{"compound": "Y3RhIn2Al3", "space_group": "P-62m", "system": "(10-10) surface plane, thickness t = 12.3 Å", "method": "r2SCAN+SOC", "computed band gap [eV]": 0.00}